First-principles data

At the r2SCAN+SOC level, a Ti dopant on a Nb site (Ti$_{Nb}$) in BNb$_{2}$Ru$_{6}$ (Fm-3m) (1 out of 8) (remark: doubtful: the average over energy may be far from the value at the Fermi level itself, and can even change the other way) shows an electronic DOS in a window of about ±0.4 eV centered on the Fermi energy of 0.708 states/eV per atom.

According to DFT (PBEsol), As$_{4}$MoNb (P2/m) has an electronic DOS in a window of about ±0.4 eV centered on the Fermi energy of 0.360 states/eV per atom.

At the r2SCAN+D3(BJ) level, the neutral Li self-interstitial (Li$_{i}$) in Cl$_{4}$LiTl (C2/m) (36-atom host supercell) shows a maximum atomic displacement in the host lattice of 0.675 Å.

According to DFT-LDA, a (110) thin film of CuGeP$_{2}$ (~8 Å thick, indexed on the ordered crystal's axes) has a theoretical E$_{gap}$ of 0.00 eV.

According to r2SCAN meta-GGA, Li substituting for Ta in Ta2AlC MAX phase (P63/mmc) (1 in 16) has a unit-cell edge length a of 3.077 Å, a unit cell dimension c of 13.92 Å, an avg. dopant–NN distance (3 neighbors) of 2.139 Å and an atomic volume change ΔΩ/Ω$_{0}$ of -0.135 %.

According to HSE06 hybrid DFT, BiInO$_{4}$ (100) (Cmmm) (10.2 Å thick film) (remark: doubtful: it includes the strain energy of another functional's geometry) has a surface energy of 1.72 J m⁻².

At the DFT (PBEsol) level, a Br dopant on a B site (Br$_{B}$) in BC$_{4}$CuN$_{4}$ (P-43m) (1 out of 4) shows a theoretical largest energy gap near the Fermi level of 2.192 eV and a theoretical highest occupied to lowest unoccupied eigenvalue gap of 0.000 eV.

At the HSE06 hybrid DFT level, a N dopant on an O site (N$_{O}$) (site 1 of 4) in InMoO$_{4}$ (P2$_{1}$/c) (1 out of 32) shows a theoretical largest energy gap near the Fermi level of 1.605 eV, a theoretical highest occupied to lowest unoccupied eigenvalue gap of 1.605 eV, a net μ$_{spin}$ per cell of 7 μ_B and a maximum spin magnetic moment on a single atom of 0.586 μ_B.